{"compound": "monoclinic Pr(SO4)(OH)", "space_group": "P21/c, No. 14", "system": "300 K", "method": "r²SCAN", "cutoff frequency for 50% of the phonon heat transport [cm⁻¹]": 53, "cutoff frequency for 90% of the phonon heat transport [cm⁻¹]": 162}
{"compound": "monoclinic ordered CdSiAs0.5P1.5", "space_group": "C2, No. 5", "system": "holes", "method": "HSE06+SOC", "highest power factor normalised by the relaxation time at room temperature with a Seebeck coefficient of magnitude no less than 100 microvolts per K [×10¹⁰ W/(m K² s)]": 17}